Calculations on CoAg$_4$Cu$_3$ in P3m1 with EAM (force field) yield a volume of 14.7 Å³ per atom.
With HSE06 hybrid DFT, we obtain for CoPtAl$_2$ in P2$_1$ (under uniaxial strain of +1.5% in the [100] direction) (remark: doubtful) a volume of 13.8 Å³ per atom.
Calculations on Mg$_2$Zn$_4$Se$_5$S in P1 with r2SCAN meta-GGA yield an energy of formation of -1.06 eV per atom.
With r2SCAN meta-GGA, we obtain for Mg$_2$AsP$_7$ in P1 (under uniaxial strain of -1% in the [001] direction) a calculated band gap of 0.64 eV.
Calculations on Co2AuSn4 in R-3m with PET-OMat-S (machine-learned potential) yield an energy of formation of -0.11 eV per atom.
With PBEsol+D3, we obtain for CCl$_2$F$_2$ in Fdd2 (at a pressure of 3 GPa) a mean electron mass of 2.56 electron masses.
With SevenNet-l3i5 (machine-learned potential), we obtain for Ti$_3$Mo$_5$ in Im$\bar{3}$m (same cell size and shape as V$_3$Mo$_5$) a shear modulus (Hill average) of 42.26 GPa, a Young's modulus (Hill average) of 120.6 GPa, an elastic constant C11 of 334.9 GPa, an elastic constant C12 of 246.5 GPa, an elastic constant C44 of 41.00 GPa and a Poisson's ratio (Hill average) of 0.427.
Calculations on Ti$_3$CrN$_4$ in R$\bar{3}$m with DFT (PBEsol) yield a net moment of 0.25 μB per atom.
With CAM-B3LYP, we obtain for scheelite-type ZrSiO$_4$ (+1.5% (110) biaxial strain) a calculated smallest direct gap of 9.427 eV.
Calculations on TeAsI in Cm (Pm ordered phase, 50% dissimilar pairs) with rev-vdW-DF2 yield a calculated band gap of 0.94 eV.
With DFT-LDA, we obtain for PdAu$_2$In in P3m1 (under uniaxial strain of -1.5% in the [11$\bar{2}$0] direction) a density of states within about 0.2 eV of the Fermi level of 0.379 states/eV per atom and a mean Fermi velocity of 7.208 10⁵ m/s.
With DFT (PBEsol), we obtain for Mg$_3$YTe$_4$ in Cmmm a lattice constant a of 8.593 Å, a lattice constant b of 12.02 Å, a lattice constant c of 4.160 Å, a density of 5.198 g/cm³ and a mean distance to the nearest neighbour of 2.965 Å.